{"compound": "InGaAl2B2Sb6", "space_group": "Cm", "method": "r²SCAN", "enthalpy of formation [eV/atom]": 0.14}
{"compound": "Ga3Al3Sb4As2", "space_group": "P3m1", "method": "HSE06", "remark": "doubtful: it includes the strain energy of another functional's geometry", "enthalpy of formation [eV/atom]": -0.34}
{"compound": "hexagonal Nb2Se3Te", "space_group": "P-6m2, No. 187", "method": "r2SCAN+rVV10", "enthalpy of formation [eV/atom]": -0.86}
{"compound": "rhombohedral Pb5Se3Te2", "space_group": "R3m, No. 160", "method": "LDA", "remark": "doubtful: it includes the strain energy of another functional's geometry", "enthalpy of formation [eV/atom]": -0.18}
{"compound": "Mg5STe4", "space_group": "R3m", "method": "r²SCAN", "enthalpy of formation [eV/atom]": -1.14}
{"compound": "cubic K3NaS4Ti", "space_group": "P-43m, No. 215", "method": "GGA-PBEsol", "enthalpy of formation [eV/atom]": -1.08}
{"compound": "monoclinic Co3CuNi2Pt6", "space_group": "C2/m, No. 12", "method": "GGA-PBEsol", "enthalpy of formation [eV/atom]": -0.04}
{"compound": "Ba2TaNO3", "space_group": "Cmcm", "method": "WC", "remark": "doubtful: it includes the strain energy of another functional's geometry", "enthalpy of formation [eV/atom]": -2.75}
{"compound": "Ni3PtAu4", "space_group": "R-3m", "method": "MACE-MPA-0 (machine-learned potential)", "enthalpy of formation [eV/atom]": 0.14}
{"compound": "orthorhombic Br2CdCs4Hg", "space_group": "Amm2, No. 38", "method": "GGA-PBEsol", "enthalpy of formation [eV/atom]": -0.98}
{"compound": "hexagonal Cd2Cu2GeSi", "space_group": "P-6m2, No. 187", "method": "vdW-DF-cx", "enthalpy of formation [eV/atom]": 0.22}
{"compound": "half-Heusler MgPtSn", "method": "LDA", "enthalpy of formation [eV/atom]": -0.62}